With DD-r²SCAN, we obtain for a C dopant on an O site in ordered Hf0.5Zr0.5O2 (Pc, #7) (O site, CN = 2 Hf + 2 Zr, ⟨d⟩ = 2.19 Å, M = 1 μB (q = +3) and 0 μB (q = +2)) (remark: it has rearranged away from the named sites) a transition level above valence band (+3/+2) of 3.37 eV and a transition level below conduction band (+3/+2) of 2.96 eV.